Calculated properties

Compound, System, Theory, Ionization potential [eV]
CaMgO2, "(010) film, about 9 Å thick, with Cd for the outermost Mg", HSEsol, 4.71